ZnAlAsS (#160)
functional: Boltzmann equation in r²SCAN
off-diagonal share of the lattice thermal conductivity at 300 K from r2SCAN Boltzmann transport: 0.56 %
highest-to-lowest directional ratio of lattice thermal conductivity κl at 300 K obtained by solving the BTE with r2SCAN force constants: 1.00
minimum over directions of the lattice thermal conductivity κl at 300 K from r2SCAN Boltzmann transport: 17.53 W/mK
mean relative phonon linewidth at 300 K (BTE, r2SCAN): 0.99 %
r2SCAN BTE lattice thermal conductivity at 300 K, averaged over x, y and z: 17.55 W/mK

In2Ti2O7 (#12)
functional: Boltzmann equation in r²SCAN
off-diagonal share of the lattice thermal conductivity at 300 K from r2SCAN Boltzmann transport: 6.47 %
highest-to-lowest directional ratio of lattice thermal conductivity κl at 300 K obtained by solving the BTE with r2SCAN force constants: 1.12
minimum over directions of the lattice thermal conductivity κl at 300 K from r2SCAN Boltzmann transport: 5.81 W/mK
mean relative phonon linewidth at 300 K (BTE, r2SCAN): 3.15 %
Tr(κL)/3 (r2SCAN, T = 300 K): 6.13 W/mK

CuCd2InS4 (#121)
functional: Boltzmann equation in r²SCAN
off-diagonal share of the lattice thermal conductivity at 300 K from r2SCAN Boltzmann transport: 1.67 %
highest-to-lowest directional ratio of lattice thermal conductivity κl at 300 K obtained by solving the BTE with r2SCAN force constants: 1.01
minimum over directions of the lattice thermal conductivity κl at 300 K from r2SCAN Boltzmann transport: 7.77 W/mK
mean relative phonon linewidth at 300 K (BTE, r2SCAN): 1.90 %
r2SCAN BTE lattice thermal conductivity at 300 K, averaged over x, y and z: 7.84 W/mK
average lattice thermal conductivity at 300 K for a grain size of 20 nm (r2SCAN): 1.69 W/mK

α-quartz silica (#154)
functional: Boltzmann equation in r²SCAN
off-diagonal share of the lattice thermal conductivity at 300 K from r2SCAN Boltzmann transport: 6.00 %
highest-to-lowest directional ratio of lattice thermal conductivity κl at 300 K obtained by solving the BTE with r2SCAN force constants: 1.77
minimum over directions of the lattice thermal conductivity κl at 300 K from r2SCAN Boltzmann transport: 4.76 W/mK
mean relative phonon linewidth at 300 K (BTE, r2SCAN): 1.80 %
Tr(κL)/3 (r2SCAN, T = 300 K): 5.98 W/mK
expt.: thermal conductivity 7.6 W/(m K) (quartz, 293 K)